Computed values

At the r2SCAN+U level, Y2V2O7 [Fd-3m] (remark: the magnetic order is undecided) shows a net moment of 0.18 μB per atom.